Simulation summary

At the PBEsol level, Sn₄Ge₃ (C2/m, #12) shows a formation energy per atom of 0.14 eV atom⁻¹. According to PBEsol, the fergusonite NbYO₄(010) surface (C2/c, #15) (5.5 Å thick film) has a valence band maximum below the vacuum level of 7.11 eV. At the PBE+U level, an isolated sheet of MnCdBr₄ shows a largest local magnetic moment (spin contribution) of 4.579 μB. At the r2SCAN+rVV10 level, a P dopant on an O site (P_O) (site 2 of 3) in MoO₃-II (on 1 of 24 sublattice sites) shows a cell parameter a of 3.737 angstrom, a b lattice parameter of 3.691 angstrom, a cell parameter along the c axis of 7.889 angstrom, an average bond length at the dopant site (2 nearest neighbors) of 1.624 angstrom and a ΔV/V (per-atom volumes) of 7.732 %. At the HSE06@PBE level, the InRbS₂(110) surface (I4̄2d, #122) (7.8 Å thick film) shows a calculated VBM–CBM gap of 3.10 eV. According to LDA, Cu₅AgI₆ (Pm, #6) has a formation energy per atom of -0.30 eV atom⁻¹. At the vdW-DF-C09 level, a Ge dopant on an Al site (Ge_Al) (site 2 of 2) in Al₃CuIr₂Ru₂ (I4̄m2, #119) (16.7% Ge doping) (remark: doubtful) shows a DOS near E_F (about ±0.4 eV) of 0.657 states/eV per atom. According to PBEsol, Ge substituting for As in Ga4AsP3 (P-43m) (1 in 4) has a calculated widest DOS gap near the Fermi level E_F of 1.001 eV and a calculated HOMO-LUMO energy gap ΔE_HL of 0.000 eV. Measurements on GaP0.75As0.25 (alloy, F-43m) find a band gap of 2.12 eV (300 K, indirect, single-crystal epitaxial film, optical measurement).